## dhcp Al (space group P63/mmc), (10-10) surface, 4.9 Å film
DFT-LDA results
vacuum work function: 4.03 eV
lab value: Al (fcc, Fm-3m): work function 4.19 eV

## AuIn2, (111) film, about 11 Å thick
DFT (PBE) results
vacuum work function: 3.99 eV